First-principles data

GLLB-SC gives InGaAl2N4 (space group Pm) (+2% (001) biaxial strain) a hole mass (harmonic mean over directions) of 0.709 m_e.

DFT-PBEsol predicts that InGa2N3 (space group Cm) (+3% biaxial strain in the (001) plane) has a hole mass (harmonic mean over directions) of 0.246 m_e, an energy relative to the unstrained cell of 22.33 meV/atom and a mean in-plane stress, positive in tension of 9.092 GPa.

r²SCAN+SOC predicts that orthorhombic La$_2$Ti$_2$O$_7$ (space group Cmc2$_1$, #36) (remark: doubtful) has a hole mass (harmonic mean over directions) of 3.950 m_e.

DFT (LDA) gives BaMg2P2 (space group P-3m1) (+2.25% biaxial strain in the (0001) plane, other dimensions held) a hole mass (harmonic mean over directions) of 0.355 m_e.

r²SCAN+rVV10 gives InGa$_3$Se$_3$S (space group P3m1, #156) (+1.5% uniaxial strain along [0001]) a hole mass (harmonic mean over directions) of 0.365 m_e.

DFT-PBE predicts that Mg$_2$Zn$_3$S$_4$Se (space group R3m, #160) (+1.5% biaxial strain in the (0001) plane) has a hole mass (harmonic mean over directions) of 0.419 m_e.

DFT (LDA) predicts that AlGe$_2$TaO$_6$ (space group Fm-3m, #225) has a hole mass (harmonic mean over directions) of 0.409 m_e.

DFT-PBE predicts that ScBiAl$_2$O$_6$ (space group R3, #146) has a hole mass (harmonic mean over directions) of 1.651 m_e, a shear modulus (Hill average) of 88.81 GPa, a Young's modulus (Hill average) of 223.4 GPa, an elastic constant C11 of 325.7 GPa and an elastic constant C12 of 135.4 GPa.

GLLB-SC predicts that Ag$_5$PS$_4$Cl$_2$ (space group Amm2, #38) (-0.8% biaxial strain in the (010) plane) (remark: doubtful) has a hole mass (harmonic mean over directions) of 1.351 m_e.

DFT (r2SCAN) gives YSc$_3$InN$_5$ (space group R3m, #160) a hole mass (harmonic mean over directions) of 0.418 m_e.

PW91 predicts that OsSbSe (space group P2$_1$/c, #14) (remark: doubtful) has a hole mass (harmonic mean over directions) of 0.730 m_e.

DFT-PBEsol predicts that Pb$_2$Hg$_2$S$_3$Se (space group P3m1, #156) (at 3 GPa) (remark: doubtful: the gap is so narrow that the bands may be inverted) has a hole mass (harmonic mean over directions) of 0.218 m_e.